Calculated properties

Within r2SCAN with half a core hole, an O atom (neighbours Zn at 1.98 Å (which has 4 O), Zn at 2.03 Å (4 O), In at 2.20 Å (5 O), In at 2.24 Å (6 O)) in non-crystalline In-Zn oxide of metal composition In:Zn = 1:2 (no defects, quench #6, broadening = 1 eV, energy calibrated to expt. ZnO peak) (remark: not checked against measurements; a learned potential made the glass) is found to have an O K-edge XANES peak height (absolute cross section, peak 1 of 4) of 1.18 Mb, an O K-edge XAS peak cross-section (peak 2 of 4) of 0.98 Mb, an oxygen K-edge X-ray absorption cross section at peak 3 of 4 of 0.67 Mb and an oxygen K-edge X-ray absorption cross section at peak 4 of 4 of 0.43 Mb.
Within r2SCAN with a full core hole, an O atom (neighbours Zn at 1.99 Å (which has 4 O), In at 2.15 Å (6 O), In at 2.19 Å (5 O), Zn at 2.23 Å (5 O)) in amorphous multicomponent oxide with In, Ga and Zn cations in a mole ratio of 2:1:3 (no defects, quench #5, broadening = 1 eV, energy calibrated to expt. ZnO peak) (remark: not checked against measurements; a learned potential made the glass) is found to have an O K-edge XANES peak height (absolute cross section, peak 1 of 3) of 0.83 Mb, an O K-edge XAS peak cross-section (peak 2 of 3) of 1.04 Mb and an oxygen K-edge X-ray absorption cross section at peak 3 of 3 of 0.30 Mb.
Within r2SCAN with half a core hole, the mean spectrum of 56 random O atoms in amorphous In-Ga-Zn oxide (In:Ga:Zn = 3:1:2) (defect-free, 1 eV broadening, energy scale calibrated to ZnO's measured peak) (remark: not checked against measurements; a learned potential made the glass) is found to have an O K-edge XANES peak height (absolute cross section, peak 1 of 2) of 0.90 Mb and an O K-edge XAS peak cross-section (peak 2 of 2) of 0.90 Mb.
An O atom (neighbours Ga at 1.81 Å (which has 4 O), In at 2.06 Å (5 O), In at 2.11 Å (6 O); 2.13 Å from the defect) at an O vacancy (charge +2; the missing O was bonded to 1 In, 1 Ga and 1 Zn; nearest metals Ga at 2.4 Å, In at 2.5 Å, Zn at 2.6 Å, Ga at 2.8 Å and Zn at 3.3 Å) in low-density non-crystalline InGaZnO4 (mass density 5.24 g/cm³) (broadened by 1 eV, energy scale aligned to the experimental peak of ZnO) was studied in r2SCAN with half a core hole (remark: not checked against measurements; a learned potential made the glass), where its O K-edge XANES peak height (absolute cross section, peak 1 of 3) equals 1.01 Mb, its O K-edge XAS peak cross-section (peak 2 of 3) equals 1.19 Mb and its oxygen K-edge X-ray absorption cross section at peak 3 of 3 equals 0.64 Mb.
Within r2SCAN with a full core hole, an O atom (neighbours Ga at 1.85 Å (which has 4 O), Zn at 1.88 Å (4 O), Zn at 1.91 Å (4 O)) in non-crystalline Ga-Zn oxide of metal composition Ga:Zn = 1:5 (no defects, quench #2, broadening = 1 eV, energy calibrated to expt. ZnO peak) (remark: not checked against measurements; a learned potential made the glass) is found to have an O K-edge XANES peak height (absolute cross section, peak 1 of 2) of 0.95 Mb and an O K-edge XAS peak cross-section (peak 2 of 2) of 0.44 Mb.
Within r2SCAN with half a core hole, an O atom (neighbours Ga at 1.96 Å (which has 5 O), Zn at 2.06 Å (5 O), In at 2.11 Å (5 O), In at 2.32 Å (5 O); 2.42 Å from the defect) at an O vacancy (charge +2; the missing O was bonded to 2 In, 1 Ga and 1 Zn; nearest metals In at 2.1 Å, Ga at 2.2 Å, In at 2.3 Å, Zn at 2.6 Å and In at 3.2 Å) in amorphous In-Ga-Zn oxide (In:Ga:Zn = 2:3:1) (1 eV broadening, energy scale calibrated to ZnO's measured peak) (remark: not checked against measurements; a learned potential made the glass) is found to have an O K-edge XANES peak height (absolute cross section, peak 1 of 2) of 1.16 Mb and an O K-edge XAS peak cross-section (peak 2 of 2) of 0.42 Mb.
An O atom (neighbours Ga at 1.82 Å (which has 4 O), Ga at 1.85 Å (4 O), Zn at 2.02 Å (5 O)) in amorphous In-Ga-Zn oxide (In:Ga:Zn = 1:4:1) (defect-free, quenched sample 6, 1 eV broadening, energy scale calibrated to ZnO's measured peak) was studied in r2SCAN with a full core hole (remark: not checked against measurements; a learned potential made the glass), where its O K-edge XANES peak height (absolute cross section, peak 1 of 2) equals 0.92 Mb and its O K-edge XAS peak cross-section (peak 2 of 2) equals 1.01 Mb.
Within r2SCAN with half a core hole, an O atom (neighbours Ga at 1.79 Å (which has 4 O), In at 2.10 Å (6 O), In at 2.13 Å (6 O)) in amorphous In-Ga oxide (In:Ga = 2:1) (defect-free, quenched sample 3, 1 eV broadening, energy scale calibrated to ZnO's measured peak) (remark: not checked against measurements; a learned potential made the glass) is found to have an O K-edge XANES peak height (absolute cross section, peak 1 of 2) of 0.88 Mb and an O K-edge XAS peak cross-section (peak 2 of 2) of 1.15 Mb.
An O atom (neighbours Zn at 1.93 Å (which has 4 O), Zn at 2.04 Å (4 O), Zn at 2.07 Å (4 O), In at 2.18 Å (5 O)) in non-crystalline In-Zn oxide of metal composition In:Zn = 1:5 (no defects, quench #3, broadening = 1 eV, energy calibrated to expt. ZnO peak) was studied in r2SCAN with half a core hole (remark: not checked against measurements; a learned potential made the glass), where its O K-edge XANES peak height (absolute cross section, peak 1 of 5) equals 0.94 Mb, its O K-edge XAS peak cross-section (peak 2 of 5) equals 0.90 Mb, its oxygen K-edge X-ray absorption cross section at peak 3 of 5 equals 0.71 Mb, its oxygen K-edge X-ray absorption cross section at peak 4 of 5 equals 0.67 Mb and its oxygen K-edge X-ray absorption cross section at peak 5 of 5 equals 0.48 Mb.
An O atom (neighbours Ga at 1.87 Å (which has 4 O), Ga at 1.89 Å (4 O), Ga at 1.95 Å (5 O)) in non-crystalline Ga-Zn oxide of metal composition Ga:Zn = 2:1 (no defects, quench #4, broadening = 1 eV, energy calibrated to expt. ZnO peak) was studied in LAK with a full core hole on r2SCAN geometries (remark: not checked against measurements; a learned potential made the glass), where its O K-edge XANES peak height (absolute cross section, peak 1 of 2) equals 1.19 Mb and its O K-edge XAS peak cross-section (peak 2 of 2) equals 0.93 Mb.
An O atom (neighbours Zn at 1.91 Å (which has 4 O), Ga at 1.94 Å (5 O), Ga at 1.97 Å (5 O), Zn at 2.25 Å (5 O)) in amorphous In-Ga-Zn oxide (In:Ga:Zn = 2:1:2) (defect-free, quenched sample 6, 1 eV broadening, energy scale calibrated to ZnO's measured peak) was studied in r2SCAN with a full core hole (remark: not checked against measurements; a learned potential made the glass), where its O K-edge XANES peak height (absolute cross section, peak 1 of 2) equals 1.19 Mb and its O K-edge XAS peak cross-section (peak 2 of 2) equals 0.89 Mb.
An O atom (of a hydroxyl; neighbours Ga at 1.87 Å (which has 5 O), In at 2.19 Å (6 O); H at 1.040 Å; 1.04 Å from the defect) at interstitial H (charge +1; as a hydroxyl; nearest metals Ga at 2.3 Å, Ga at 2.5 Å, In at 2.5 Å, Ga at 2.6 Å and Ga at 3.0 Å) in amorphous In-Ga oxide (In:Ga = 1:5) (1 eV broadening, energy scale calibrated to ZnO's measured peak) was studied in r2SCAN with a full core hole (remark: not checked against measurements; a learned potential made the glass), where its O K-edge XANES peak height (absolute cross section, peak 1 of 4) equals 0.95 Mb, its O K-edge XAS peak cross-section (peak 2 of 4) equals 1.08 Mb, its oxygen K-edge X-ray absorption cross section at peak 3 of 4 equals 1.28 Mb and its oxygen K-edge X-ray absorption cross section at peak 4 of 4 equals 0.51 Mb.